Compound	Space group	Case	Theory	Static refractive index in the independent-particle approximation	IPA birefringence Δn(0) in the static limit
Sr24MnNbW6N32	P1	gap: own, wavelength: 589, thickness: 500	r2SCAN with independent particles and r2SCANh's gap, at long wavelengths	2.28	0.075
Au$_2$SiS$_3$	P-1	gap: HSE06, wavelength: 589, thickness: 500	r2SCAN+rVV10 with independent particles and HSE06's gap, at long wavelengths	2.35	0.128
AgSbO$_3$ (silver metaantimonate)	Pmma	gap: HSE06, wavelength: 589, thickness: 500	r2SCAN with independent particles and HSE06's gap, at long wavelengths	2.06	0.031
SrZnO2	Pnma	gap: HSE06, wavelength: 589, thickness: 500	r2SCAN with independent particles and HSE06's gap, at long wavelengths	1.90	0.035
BaMg$_6$Al$_6$Ti$_2$O$_{20}$	R-3	gap: HSE06, wavelength: 589, thickness: 500	r2SCAN+U with independent particles and HSE06's gap, at long wavelengths	1.82	0.034
H2SiCO	Cmc21	gap: G0W0, wavelength: 193, thickness: 500	r2SCAN+rVV10 with independent particles and G0W0's gap, at long wavelengths	1.64	0.072
Ba$_2$LuSi$_2$O$_2$S$_4$F$_3$	P4/mmm	gap: HSE06, wavelength: 589, thickness: 500	r2SCAN with independent particles and HSE06's gap, at long wavelengths	1.82	0.017
Ba$_3$CaMgSi$_2$N$_6$	Cc	gap: HSE06, wavelength: 589, thickness: 500	r2SCAN with independent particles and HSE06's gap, at long wavelengths	2.24	0.026
KTaMoO6	Cc	gap: HSE06, wavelength: 589, thickness: 500	r2SCAN with independent particles and HSE06's gap, at long wavelengths	1.98	0.040
NaLiO	P4/nmm	gap: HSE06, wavelength: 589, thickness: 500	r2SCAN with independent particles and HSE06's gap, at long wavelengths	1.61	0.027